{"compound": "BeCd3Te4", "space_group": "I-42m", "system": "Cu substituting for Cd (site 1 of 2), 1 in 15", "method": "DFT-PBEsol", "remark": "doubtful", "net spin moment of the cell [μB]": 0.213, "largest spin moment on one atom [μB]": 0.043}
{"compound": "In3GaAl3N7", "space_group": "R3m", "system": "neutral In vacancy (site 3 of 3), 42-atom cell", "method": "DFT-PBEsol", "net spin moment of the cell [μB]": 3, "largest spin moment on one atom [μB]": 0.572}
{"compound": "monoclinic In₄Ga₄SSe₇", "space_group": "Cm, No. 8", "system": "iron replacing gallium (site 1 of 4), 1 in 8", "method": "r2SCAN+D3(BJ)", "net spin moment of the cell [μB]": 4.933, "largest spin moment on one atom [μB]": 3.640}
{"compound": "monoclinic CoCuF₆", "space_group": "C2/m, No. 12", "system": "silver replacing copper, 1 in 4", "method": "rVV10", "remark": "doubtful: the cells may be in different spin or electronic states, so their differences needn't come from the stated change", "net spin moment of the cell [μB]": 12}
{"compound": "chalcopyrite silver aluminium selenide", "system": "nickel replacing silver, 1 in 8", "method": "PBEsol+SOC", "net spin moment of the cell [μB]": 0.995, "largest spin moment on one atom [μB]": 0.774, "largest orbital moment on one atom, in size [μB]": 0.183}
{"compound": "orthorhombic magnesium orthosilicate (Mg₂SiO₄)", "space_group": "Cmc2₁, No. 36", "system": "cobalt replacing magnesium (6-fold site), 8.33% Co", "method": "SOGGA11", "net spin moment of the cell [μB]": 2.999, "largest spin moment on one atom [μB]": 2.552}
{"compound": "rhombohedral TiV₂MoO₆", "space_group": "R3, No. 146", "system": "tantalum replacing titanium, 1 in 4", "method": "r2SCAN+rVV10", "remark": "doubtful", "net spin moment of the cell [μB]": 9, "largest spin moment on one atom [μB]": 2.171}
{"compound": "monoclinic MgZn₃S₃Te", "space_group": "Pm, No. 6", "system": "neutral zinc vacancy (site 2 of 3), 32-atom cell", "method": "DD-r2SCANH", "remark": "doubtful", "net spin moment of the cell [μB]": 0.500, "largest spin moment on one atom [μB]": 0.122}
{"compound": "trigonal zirconium molybdate (ZrMo₂O₈)", "space_group": "P-3m1, No. 164", "system": "zinc replacing molybdenum, 25% Zn", "method": "r2SCAN+D3(BJ)", "net spin moment of the cell [μB]": 4}
{"compound": "MgTaRuIr", "space_group": "F-43m", "system": "neutral Ta-on-Ru antisite, 32-atom cell", "method": "DFT-PBEsol", "remark": "doubtful: the moment doesn't fit the electron count, so bands are partly filled on this k-mesh", "net spin moment of the cell [μB]": 1.445, "largest spin moment on one atom [μB]": 0.593}
{"compound": "In3Ga5Se4S4", "space_group": "P1", "system": "P substituting for S (site 2 of 4), 1 in 8", "method": "PBE0", "remark": "doubtful", "net spin moment of the cell [μB]": 0.500, "largest spin moment on one atom [μB]": 0.166}
{"compound": "RbCl2", "space_group": "I4/mmm", "system": "Se substituting for Cl (6-fold site), 1 in 20", "method": "DD-r2SCANH", "net spin moment of the cell [μB]": 1, "largest spin moment on one atom [μB]": 0.549}
{"compound": "Ba3P2O8", "space_group": "R-3m", "system": "Si substituting for P, 1 in 8", "method": "r2SCAN+D4", "net spin moment of the cell [μB]": 1, "largest spin moment on one atom [μB]": 0.298}
{"compound": "orthorhombic barium metaniobate (BaNb₂O₆)", "space_group": "Pbam, No. 55", "system": "lead replacing niobium, 25% Pb", "method": "DD-RSH-CAM", "remark": "doubtful", "net spin moment of the cell [μB]": 1}
{"compound": "orthorhombic BaCaPb", "space_group": "Pnma, No. 62", "system": "indium replacing lead, 1 in 8", "method": "DFT-r2SCAN", "net spin moment of the cell [μB]": 1, "largest spin moment on one atom [μB]": 0.158}
{"compound": "hexagonal Na₆CoSe₄", "space_group": "P6₃mc, No. 186", "system": "neutral sodium vacancy (16-fold site), 44-atom cell", "method": "r2SCAN+rVV10", "net spin moment of the cell [μB]": 13, "largest spin moment on one atom [μB]": 2.499}